According to GGA-PBEsol, monoclinic Fe₃CoPdNi (Cm, no. 8) (+1.2% [001] uniaxial strain) has a net magnetic moment of 1.73 μB/atom.
According to GGA-PBE, FeSi-type RuSi (P213) has a volume of 13.3 Å³/atom.